Computed values

Task: estimate the r2SCAN+rVV10 result for a lone W adatom on an octahedrally coordinated (1T) HfS2 monolayer (remark: this method missed its lab check on metal adatoms).
Answer: Eb of the adatom relative to the free atom (negative = bound) -4.336 eV

Q: What does RPBE give for a single Ru adatom on Ru(0001), with a full layer of H in fcc hollows (remark: the same calculation in r2SCAN+rVV10 missed its lab check on metal adatoms; the adatom is metastable, as it's lower once it enters or rearranges the surface; functionals disagree on its spin)?
A: The Eb of the adatom relative to the free atom (negative = bound) is -3.433 eV.

Q: What does r2SCAN+rVV10 give for a single Mo adatom on Ta(110) with Ti in a quarter of its top layer (remark: this method missed its lab check on metal adatoms; the slab's magnetism may be an artefact; the added element's arrangement is assumed)?
A: The Eb of the adatom relative to the free atom (negative = bound) is -4.758 eV.

Q: What does RPBE give for a single Cu adatom on Mo(110) with Ga in a quarter of its top layer (remark: the same calculation in r2SCAN+rVV10 missed its lab check on metal adatoms; the added element's arrangement is assumed)?
A: The Eb of the adatom relative to the free atom (negative = bound) is -2.789 eV.

Q: What does RPBE give for a single Rh adatom on TiN(111), with a full layer of O in the places of the next N (remark: the same calculation in r2SCAN+rVV10 missed its lab check on metal adatoms; an idealized termination)?
A: The Eb of the adatom relative to the free atom (negative = bound) is -1.593 eV.

Q: What does rev-vdW-DF2 give for a lone Zn ad-atom directly on GaN(10-10), with no layer in between (remark: the same calculation in r2SCAN+rVV10 missed its lab check on metal adatoms)?
A: The Eb of the adatom relative to the free atom (negative = bound) is -0.843 eV.

Q: What does rev-vdW-DF2 give for a single Ir adatom on W(110), with half a layer of O in threefold hollows (2×1) (remark: the same calculation in r2SCAN+rVV10 missed its lab check on metal adatoms)?
A: The Eb of the adatom relative to the free atom (negative = bound) is -6.972 eV.

Task: estimate the HSE06+D3(BJ)//r2SCAN+rVV10 result for isolated Mo_ad on H:Si(100)-(2×1) (one Si–H bond per dimer atom) (remark: the same calculation in r2SCAN+rVV10 missed its lab check on metal adatoms; the adatom is metastable, as it's lower once it enters or rearranges the surface; it lies within the top layers, so is no ordinary adatom).
Answer: Eb of the adatom relative to the free atom (negative = bound) -2.668 eV

Q: What does DFT-PBEsol give for Ti/graphene (single adatom) (remark: the same calculation in r2SCAN+rVV10 missed its lab check on metal adatoms)?
A: The Eb of the adatom relative to the free atom (negative = bound) is -2.101 eV.

Q: What does DFT-PBEsol give for a single Mo adatom on Nb(100) (remark: the same calculation in r2SCAN+rVV10 missed its lab check on metal adatoms)?
A: The Eb of the adatom relative to the free atom (negative = bound) is -6.969 eV.

Q: What does HSE06+D3(BJ)//r2SCAN+rVV10 give for a single Mo adatom on 1L-MoTe2 (remark: the same calculation in r2SCAN+rVV10 missed its lab check on metal adatoms; the adatom is metastable, as it's lower once it enters or rearranges the surface; functionals disagree on its spin)?
A: The Eb of the adatom relative to the free atom (negative = bound) is -1.404 eV.

Task: estimate the r2SCAN+rVV10 result for a Cu adatom on a pseudomorphic monolayer of Ni on Cu(111) (remark: this method missed its lab check on metal adatoms; the added element's arrangement is assumed).
Answer: Eb of the adatom relative to the free atom (negative = bound) -3.316 eV

Task: estimate the DFT-PBEsol result for a single Rh adatom on Rh(111) with a quarter monolayer of I (remark: the same calculation in r2SCAN+rVV10 missed its lab check on metal adatoms; the added element's arrangement is assumed).
Answer: Eb of the adatom relative to the free atom (negative = bound) -5.435 eV

Q: What does rev-vdW-DF2 give for an isolated W adatom on clean β-Mo2N(001) (remark: the same calculation in r2SCAN+rVV10 missed its lab check on metal adatoms; the adatom is metastable, as it's lower once it enters or rearranges the surface)?
A: The Eb of the adatom relative to the free atom (negative = bound) is -6.049 eV.

Task: estimate the r2SCAN+rVV10 result for an individual Co ad-atom on Co(0001) whose topmost layer has one in four atoms replaced by Ru (remark: this method missed its lab check on metal adatoms; the added element's arrangement is assumed).
Answer: Eb of the adatom relative to the free atom (negative = bound) -3.986 eV

Q: What does r2SCAN+rVV10 give for a single Pt adatom on the Ti(0001) surface (remark: this method missed its lab check on metal adatoms)?
A: The Eb of the adatom relative to the free atom (negative = bound) is -7.199 eV.